Mg2CrTi3S8 (magnesium chromium titanium sulfide) in R-3m by DFT (r2SCAN) => main component Vzz of the EFG tensor at Mg 0.17 ×10²¹ V/m², asymmetry parameter η of the Mg EFG tensor 0.00, magnitude of the Mg quadrupole coupling constant 0.818 MHz, frequency of the uppermost Mg NQR line 0.245 MHz, main component Vzz of the EFG tensor at Cr -0.80 ×10²¹ V/m², asymmetry parameter η of the Cr EFG tensor 0.00
intermetallic PdAu2In2 in R-3m by DFT (r2SCAN) => absorption cross section per particle volume (C_abs/V) for a small sphere immersed in water, 400 to 700 nm 18 μm²/μm³, absorption cross section per particle volume (C_abs/V) for a small sphere immersed in water, 700 to 1350 nm 4.6 μm²/μm³
intermetallic Nb2AuIn in I4/mmm by DFT (r2SCAN) (remark: metallic, and in good metals electrons carry most of the heat) => ratio of bulk to shear moduli (K/G) 3.37, speed of longitudinal sound waves 4.51 km s⁻¹, vt 2.08 km s⁻¹, vm 2.34 km s⁻¹, TD 265 K, minimum lattice contribution to the thermal conductivity 0.70 W/(m K)
K2CrI4 in I4/mmm by r2SCAN+U+rVV10 => imaginary dielectric function ε2 (interband only) at 3 eV 0.36, imaginary dielectric function ε2 (interband only) at 5 eV 3.5